First-principles data

With PBEsol+SOC, we obtain for a neutral U vacancy in UV2 (Fd-3m) (24-atom cell, V-rich) an E_form of 5.0 eV.
With r2SCAN+rVV10, we obtain for InZnScY (110) (F-43m) (10.0-Å-thick slab) a WF of 3.9 eV.
With r2SCAN+SOC, we obtain for a cadmium-on-silver substitution in silver nitrate (P21212) (1 out of 8) a substitution energy E_sub of -0.2 eV.
With HSE06+D3(BJ), we obtain for a vanadium-on-niobium substitution in 1T-niobium diselenide (P-3m1) (1 out of 9) (remark: doubtful) a total magnetization of the cell of 1.635 μ_B.
Calculations on AgAuYCa (F-43m) with rMS-RPBEl (remark: doubtful: it includes the strain energy of another functional's geometry) yield a ΔE_f of -0.6 eV/atom.
Calculations on a neutral Ir interstitial in Mg2IrSi2 (P4/mbm) (40-atom cell, from the pure elements) with r2SCAN (remark: doubtful: it includes the strain energy of another functional's geometry) yield an E_form of -0.1 eV.
Calculations on Li5PS (P4/mmm) with SOGGA yield a calculated largest E_g near the Fermi energy of 1.308 eV and a calculated HOMO-LUMO energy gap ΔE_HL of 1.308 eV.
With HSE06, we obtain for a fluorine-on-carbon substitution in TaTi3C (C2/m) (1 out of 6) (remark: doubtful: it relaxed to a cell whose proportions differ from the given one's by over 8%) a substitution energy E_sub of -1.4 eV.
With r2SCAN, we obtain for CdZnCa2AsP (Pm) an average electron effective mass of 0.34 m0.
Calculations on a mercury-on-aluminum substitution (next to 9 Al and 3 Mo) in Al5Mo (R-3c) (1 out of 40) with r2SCAN yield a unit cell dimension a of 4.932 Å, a cell length c of 26.16 Å, an avg. dopant–NN distance (12 neighbors) of 2.839 Å and a lattice volume change on a per-atom basis of 0.981 %.
With HSE06, we obtain for a bromine-on-chlorine substitution in TiCs2F4Cl2 (C2/m) (1 out of 8) a calculated largest E_g near the Fermi energy of 4.447 eV and a calculated HOMO-LUMO energy gap ΔE_HL of 4.447 eV.
With r2SCAN, we obtain for Al3PdRh2Zr3 (10-10) (P-62m) (6.2-Å-thick slab) a calculated bandgap energy of 0.0 eV.